DFT (r2SCAN) run on amorphous InGaZnO4, O atom (bonded to 2 In, 1 Ga and 1 Zn; 3.51 Å from the defect) at interstitial H (charge -1; as a hydroxyl; nearest metals Ga at 2.6 Å, Zn at 2.6 Å, Zn at 2.8 Å, In at 2.9 Å and In at 3.1 Å) (remark: such values missed their lab check; a learned potential made the glass; metals trap two of the electrons, and in HSE06 such forms are almost never as stable as charge +1) finished: C_Q(¹⁷O) = -1.82 MHz, EFG asymmetry parameter η = 0.77
r2SCAN+rVV10 run on clean Mo(110) surface, H2 adsorbed on a full inhibitor layer of hexafluoroacetylacetone (enol) (bound by Hhfac → C5HO2F6* + ½ H2; 2.6 per nm²), surface cell area 1.54 nm² finished: shortest H–Mo distance between the molecule and the surface (H in the molecule, Mo in the surface) = 1.89 Å, Δd/d0 of the molecule's most elongated H-H bond upon adsorption = 15 %, total Bader charge of the adsorbed molecule = -0.12 e
harmonic transition-state theory on rev-vdW-DF2 run on elementary step W((CH3)3CN)(ads) → W(ads) + (CH3)3CN(ads) on the W(110) surface (remark: this method missed its lab check on barriers; the saddle has no imaginary mode on a rigid slab; the path may not begin at the reactant's pose) finished: log10 of the reverse rate constant in s⁻¹ at 300 °C, per site at unit coverages = 3.5
RPBE run on a Si dangling bond (backed by three O) near the interface of SiO2 on the polar faces of 4H-SiC, 4.6 Å into the amorphous SiO2 from interface 1, the Si face, (0001), of 4H-SiC against SiO2, total charge 0, reaction: Si-H + NH3 → Si-NH2 + H2 (remark: one path at one site in one model; an end point may not be fully relaxed; the path dips below its start; not checked against measurements) finished: Ea,fwd = 1.83 eV, reaction energy, ΔE = -0.50 eV
DFT (r2SCAN) run on SiO2 on pseudomorphic Si0.75Ge0.25(001) with the in-plane lattice constant of Si, Si dangling bond (backed by two Si and one Ge, a centre of the Pb family) near the interface, 0.9 Å into the Si0.75Ge0.25 from interface 1, total charge 0, reaction: Si-H → bare Si + H in a nearby bond (remark: one path at one site in one model; the products have a lower arrangement; the same calculation in HSE06 missed its lab check) finished: reaction energy, ΔE = 1.93 eV
DFT (r2SCAN) run on a-InGaZnO (In:Ga:Zn = 1:3:2), Ga atom (bonded to 4 O; 3.72 Å from the defect) at interstitial H (charge -1; as a hydroxyl; nearest metals Ga at 2.4 Å, Zn at 2.6 Å, In at 2.9 Å, Zn at 3.0 Å and Zn at 3.0 Å) (remark: such values missed their lab check; a learned potential made the glass; metals trap two of the electrons, and in HSE06 such forms are almost never as stable as charge +1; includes a lasting rearrangement of the glass) finished: nuclear quadrupole coupling constant C_Q of ⁷¹Ga = 27.4 MHz, EFG asymmetry parameter η = 0.30
ωB97X-D3(BJ) run on gaseous BMe(PH3), name: methyl(phosphine)boron (remark: a ground state's spin is unsure) finished: vibrational zero-point energy = 1.801 eV
r2SCAN+rVV10 run on bare, unpassivated (100) TiN, surface Ti atom (bonded to 5 N, and to Si of the adsorbate; 0.1 Å below the adsorbate-free surface's top heavy atom) beside reacted SiCl4 (split into Cl3Si (on Ti) and Cl (on Ti)), 0.86 nm⁻² coverage (remark: other products may be lower) finished: length of the shortest titanium–nitrogen bond = 2.09 Å, maximum Ti–N bond length = 2.16 Å, Ti–Si bond length to the adsorbate = 2.63 Å
ωB97X-D3(BJ) run on gaseous Rh(OAc)2, name: bis(acetato)rhodium finished: Rh–O distance (center to ligand) = 2.072 Å, smallest O–Rh–O valence angle = 63 °, largest ∠O–Rh–O = 180 °
ωB97M-V//r2SCAN+rVV10 run on β-Si3N4(0001) with 6.0 OH and 6.0 NH per nm², carrying the product of O-H* + Ru(EtCp)2 → O-Ru(EtCp)* + EtCpH, H2 adsorbed, surface cell area 1.50 nm² (remark: not checked against measurements; includes a rearrangement of the surface; the slab has a lower form) finished: adsorption energy for molecular (undissociated) adsorption, negative if favorable = -0.41 eV
transition-state theory on ωB97M(2)//PBE0-D3(BJ) run on the gas-phase reaction Zr(iPr)(NMe2)3 → ZrH(NMe2)3 + propene (remark: not checked against measurements) finished: log10 of the high-pressure-limit rate constant in s⁻¹ at 200 °C = -1.7, log10 of the high-pressure-limit rate constant in s⁻¹ at 300 °C = 0.8, log10 of the high-pressure-limit rate constant in s⁻¹ at 400 °C = 2.6
HSE06 on r2SCAN geometries run on β-Ga2O3 (C2/m) with 4.17% Ti occupancy of the Ga sublattice (N_Ti = 1.6×10²¹ cm⁻³), dopants: neutral and periodic, site neighbors: 6 O, lattice: undoped r2SCAN, site symmetry: m, SOC: off (remark: not checked against measurements) finished: spin magnetic moment per dopant atom = 1 Bohr magnetons, spin magnetic moment at the Ti site = 0.88 Bohr magnetons, moment carried by the atoms neighbouring titanium = -0.03 Bohr magnetons